| compound | case | functional | remark | lowest site solution energy per atom referenced to gaseous O₂ in its triplet state [eV] |
|---|---|---|---|---|
| one oxygen atom introduced into the amorphous Hf₄₁Si₁₁N₄₈ structure | single-cell value, strongest binding site, Hf neighbor distances 2.04/2.04/2.22 Å, w/o ZPE | r2SCAN | not checked against measurements; a learned potential made the glass | -6.16 |